Computed values

| compound | space group | case | method | result |
|---|---|---|---|---|
| scheelite-type AgTcO4 | - | - | DD-r2SCANH with spin-orbit coupling | excess of the smallest direct bandgap over the fundamental bandgap at the DD-r2SCANH level 0.16 eV |
| MnFeAl | P4/nmm, no. 129 | (102)-oriented surface | r2SCAN | work function φ 4.29 eV |
| CsHgBr3 | P3121 | (11-20) surface | r2SCAN+rVV10 | surface energy per unit area 0.19 J/m² |
| C49 TiGe2 | - | (041)-oriented surface | r2SCAN | work function φ 4.69 eV |
| CaAl2SnAs4 | I-42m, no. 121 | - | Boltzmann equation in r2SCAN+rVV10 | off-diagonal fraction κOD/κL at 300 K (BTE, r2SCAN) 2.84 %; highest-to-lowest directional ratio of lattice thermal conductivity κl at 300 K obtained by solving the BTE with r2SCAN force constants 1.49; smallest principal value of the lattice thermal conductivity tensor at 300 K from the Boltzmann transport equation with r²SCAN 2.69 W m-1 K-1; average relative linewidth ⟨Γ/ω⟩ at 300 K from the r2SCAN phonon Boltzmann equation 1.52 %; direction-averaged lattice thermal conductivity κL at 300 K from dispersion-corrected r2SCAN 3.58 W m-1 K-1 |
| Ti2CS MAX phase | - | - | r2SCAN, from the Fermi surface | average plasma frequency ωp 2.72 eV |
| NaTmGeO4 | Pnma | - | r2SCAN | atomic volume 13.4 Å³/atom |
| FePd2Pt5 | I4/mmm, no. 139 | - | r2SCAN | atomic volume 14.9 Å³/atom |
| SrSn3S4 | R-3m | - | HSE06 | calculated Eg 0.61 eV |
| MgCrB4 | Pbam, no. 55 | - | PBEsol | atomic volume 8.7 Å³/atom |
| LiSb3O8 | P21/c, no. 14 | - | r2SCAN | net magnetic moment μ 0.00 Bohr magnetons per atom |
| ScNbNi2Pb2 | R3m, no. 160 | - | r2SCAN | net magnetic moment μ 0.00 Bohr magnetons per atom |